r²SCAN+rVV10 predicts that rutile TiO<sub>2</sub> with 2 Ti replaced by Sc and 2 interstitial hydrogen in a supercell of 8 formula units (lowest arrangement found, stress-free, space group P1, the ideal rutile cell's axes a ≤ b) (remark: not checked against measurements; undoped rutile TiO2 comes out much too soft; includes local shifts around the defects) has a mean polar displacement of Ti along a of 0.072 Å, a mean polar displacement of Ti along b of 0.024 Å, a mean polar displacement of Ti along c of 0.018 Å and an ionic polarization from formal charges of 9.5 μC/cm².

LDA predicts that rutile-phase TiO<sub>2</sub> containing 2 Ga and 2 Ta in place of Ti atoms per 8 formula units (lowest arrangement found, stress-free, space group Imm2, the ideal rutile cell's axes a ≤ b) (remark: not checked against measurements; functionals disagree on whether it's polar; undoped rutile TiO2 comes out much too soft; includes local shifts around the defects) has a mean polar displacement of Ti along a of 0.000 Å, a mean polar displacement of Ti along b of 0.000 Å and a mean polar displacement of Ti along c of 0.036 Å.

r²SCAN+rVV10 predicts that a rutile TiO<sub>2</sub>/ZrO<sub>2</sub> (001) superlattice (1 and 1 cation planes in turn, stress-free, space group Cmc21, the ideal rutile cell's axes a ≤ b) (remark: not checked against measurements; undoped rutile TiO2 comes out much too soft) has a mean polar displacement of Ti along a of 0.000 Å, a mean polar displacement of Ti along b of 0.000 Å and a mean polar displacement of Ti along c of 0.231 Å.

LDA predicts that rutile-type TiO<sub>2</sub> with 1 Si substituted for Ti per 8 formula units ((101) film clamped to the lattice of MoO2, space group P1, the ideal rutile cell's axes) (remark: not checked against measurements; undoped rutile TiO2 comes out much too soft; includes local shifts around the defects) has a mean polar displacement of Ti along a of 0.017 Å, a mean polar displacement of Ti along b of 0.008 Å and a mean polar displacement of Ti along c of 0.007 Å.

PBEsol predicts that a rutile TiO<sub>2</sub> supercell of 12 formula units containing 1 titanium vacancy and 4 Ta substituting for Ti (lowest arrangement found, stress-free, space group P1, the ideal rutile cell's axes a ≤ b) (remark: not checked against measurements; the rutile cell can't hold a distortion that may lower it; functionals disagree on whether it's polar; undoped rutile TiO2 comes out much too soft; includes local shifts around the defects) has a mean polar displacement of Ti along a of 0.019 Å, a mean polar displacement of Ti along b of 0.024 Å and a mean polar displacement of Ti along c of 0.020 Å.

r²SCAN+rVV10 gives perovskite BaTiO3 with 1 Ga for Ti and 1 Nb for Ti in 8 formula units (lowest arrangement found, stress-free, space group Cm, pseudocubic axes a ≤ b ≤ c) (remark: not checked against measurements; includes local shifts around the defects) a mean polar displacement of Ti along a of 0.067 Å, a mean polar displacement of Ti along b of 0.067 Å and a mean polar displacement of Ti along c of 0.119 Å.

PBEsol predicts that Zr-substituted perovskite CaTiO<sub>3</sub> (5 Zr on Ti sites per 8 formula units) (one quasi-random cell, stress-free, space group P1, pseudocubic axes a ≤ b ≤ c) (remark: not checked against measurements; includes local shifts around the defects) has a mean polar displacement of Ti along a of 0.000 Å, a mean polar displacement of Ti along b of 0.083 Å and a mean polar displacement of Ti along c of 0.080 Å.

r²SCAN+rVV10 gives rutile-type TiO<sub>2</sub> with 1 C substituted for Ti per 8 formula units (stress-free, space group Cm, the ideal rutile cell's axes a ≤ b) (remark: not checked against measurements; undoped rutile TiO2 comes out much too soft; includes local shifts around the defects) a mean polar displacement of Ti along a of 0.033 Å, a mean polar displacement of Ti along b of 0.026 Å and a mean polar displacement of Ti along c of 0.000 Å.

PBEsol gives perovskite BaTiO3 with 1 Y for Ti and 1 F for O in 8 formula units (lowest arrangement found, stress-free, space group P1, pseudocubic axes a ≤ b ≤ c) (remark: not checked against measurements; includes local shifts around the defects) a mean polar displacement of Ti along a of 0.119 Å, a mean polar displacement of Ti along b of 0.048 Å and a mean polar displacement of Ti along c of 0.069 Å.

PBEsol predicts that anatase-phase TiO<sub>2</sub> with 1 La substituted for Ti and 1 H inserted interstitially in a cell of 16 formula units (lowest arrangement found, stress-free, space group Pm, the ideal anatase cell's axes a ≤ b) (remark: not checked against measurements; includes local shifts around the defects) has a mean polar displacement of Ti along a of 0.005 Å, a mean polar displacement of Ti along b of 0.000 Å, a mean polar displacement of Ti along c of 0.010 Å and an ionic polarization from formal charges of 2.9 μC/cm².

PBEsol gives perovskite-structured SrTiO<sub>3</sub> ((111) film at 0% biaxial strain, space group Cc, pseudocubic axes a ≤ b ≤ c) (remark: not checked against measurements; functionals disagree on whether it's polar; its symmetry isn't settled; omits the quantum motion that keeps real SrTiO3 non-polar) a mean polar displacement of Ti along a of 0.051 Å, a mean polar displacement of Ti along b of 0.050 Å and a mean polar displacement of Ti along c of 0.050 Å.

LDA predicts that rutile TiO2 with 1 Nd for Ti and 1 interstitial H in 8 formula units (lowest arrangement found, stress-free, space group P1, the ideal rutile cell's axes a ≤ b) (remark: not checked against measurements; the rutile cell is partly reconstructed; undoped rutile TiO2 comes out much too soft; includes local shifts around the defects) has a mean polar displacement of Ti along a of 0.086 Å, a mean polar displacement of Ti along b of 0.072 Å and a mean polar displacement of Ti along c of 0.011 Å.

r²SCAN+rVV10 predicts that Dy-doped, O-deficient anatase TiO<sub>2</sub> (2 Dy_Ti + 1 V_O in 12 f.u.) (lowest arrangement found, stress-free, space group P1, the ideal anatase cell's axes a ≤ b) (remark: not checked against measurements; the anatase cell is partly reconstructed; includes local shifts around the defects) has a mean polar displacement of Ti along a of 0.044 Å, a mean polar displacement of Ti along b of 0.058 Å, a mean polar displacement of Ti along c of 0.110 Å and an ionic polarization from formal charges of 23.3 μC/cm².

r²SCAN+rVV10 predicts that TiO<sub>2</sub> in the rutile structure with Pb on 1 of the Ti sites and 1 O site left vacant in 8 formula units (lowest arrangement found, stress-free, space group Cm, the ideal rutile cell's axes a ≤ b) (remark: not checked against measurements; the rutile cell is partly reconstructed; undoped rutile TiO2 comes out much too soft; includes local shifts around the defects) has a mean polar displacement of Ti along a of 0.000 Å, a mean polar displacement of Ti along b of 0.000 Å and a mean polar displacement of Ti along c of 0.097 Å.

PBEsol predicts that rutile TiO2 with 2 Sc for Ti and 1 W for Ti in 8 formula units (lowest arrangement found, stress-free, space group Imm2, the ideal rutile cell's axes a ≤ b) (remark: not checked against measurements; undoped rutile TiO2 comes out much too soft; includes local shifts around the defects) has a mean polar displacement of Ti along a of 0.016 Å, a mean polar displacement of Ti along b of 0.016 Å and a mean polar displacement of Ti along c of 0.000 Å.

r²SCAN+rVV10 gives perovskite SrTiO3 with 1 Zr for Ti in 4 formula units (stress-free, space group P1, pseudocubic axes a ≤ b ≤ c) (remark: not checked against measurements; its symmetry isn't settled; omits the quantum motion that keeps real SrTiO3 non-polar; includes local shifts around the defects) a mean polar displacement of Ti along a of 0.031 Å, a mean polar displacement of Ti along b of 0.032 Å and a mean polar displacement of Ti along c of 0.088 Å.